First-principles data

- gaseous Pd(acac)⁺, singlet, cation of: (acetylacetonato)palladium: PBE0-D3(BJ)//ωB97X-D3(BJ) relative electronic energy of the triplet (singlet = 0) 0.40 eV
- gaseous Se(NH2)⁺, singlet, cation of: amidoselenium: B2GP-PLYP-D3(BJ)//ωB97X-D3(BJ) relative electronic energy of the triplet (singlet = 0) 0.15 eV
- gaseous CHCl, name: chloromethylene: r2SCAN-D4//ωB97X-D3(BJ) (remark: a ground state's spin is unsure) relative electronic energy of the triplet (singlet = 0) -0.01 eV
- gaseous Rh(EtCp)(C2H4), name: (ethylcyclopentadienyl)(ethylene)rhodium: PBE0-D3(BJ)//ωB97X-D3(BJ) relative electronic energy of the triplet (singlet = 0) 0.36 eV
- gaseous HfEt⁺, singlet, rearranged, cation of: ethylhafnium: ωB97M-V//ωB97X-D3(BJ) (remark: spin-contaminated) relative electronic energy of the triplet (singlet = 0) 0.34 eV
- gaseous ZrMeF2⁻, singlet, anion of: difluoro(methyl)zirconium: B2GP-PLYP-D3(BJ)//ωB97X-D3(BJ) relative electronic energy of the triplet (singlet = 0) 0.50 eV
- gaseous VCl3I⁺, singlet, cation of: trichloroiodovanadium: B2GP-PLYP-D3(BJ)//ωB97X-D3(BJ) relative electronic energy of the triplet (singlet = 0) 1.84 eV
- gaseous AsFBr⁻, singlet, anion of: bromofluoroarsenic: PBE0-D3(BJ)//ωB97X-D3(BJ) (remark: a ground state's spin is unsure) relative electronic energy of the triplet (singlet = 0) -0.01 eV